Simulation summary

r2SCAN ΔSCF on HSE06 geometries run on SiO₂/Si(001), Si atom (bonded to 1 H at 1.51 Å and 3 Si at 2.32 to 2.35 Å; bonded to the added H; 2.2 Å into the Si from the interface) at In on Si's site with added H (charge 0; 3.2 Å into the Si from the interface) in a stack (remark: atoms' shifts narrowly missed their lab check; one small model of the interface; the frozen core made Si's shifts 12% too large in test molecules) finished: Si 2p binding energy shift with respect to the average in the interior of defect-free silicon = 0.17 eV
r2SCAN ΔSCF on HSE06 geometries run on SiO₂ on (11-20)-oriented SiC (4H polytype), Si atom (bonded to 3 O at 1.62 to 1.65 Å and 1 Si at 2.49 Å; 1.3 Å from the defect's centre; 3.8 Å into the amorphous SiO2 from the interface) at an O vacancy (charge 0; 3.9 Å into the amorphous SiO2 from the interface) in a stack (remark: atoms' shifts narrowly missed their lab check; one small model of the interface; the frozen core made Si's shifts 12% too large in test molecules; includes this model's interface dipole) finished: Si 2p CLS vs. the mean BE inside defect-free 4H-SiC = 2.15 eV